Calculated properties

DFT (r2SCAN) predicts that the Ca2GeO4 (110) surface (No. 62) (terminated by GeO over 2 O and O) has an ESS − EV (filled surface states) of 0.93 eV, an energy separation of unfilled surface states below the conduction-band bottom of 0.22 eV and a mean tensile surface stress (τ11 + τ22)/2 of -0.1 N/m.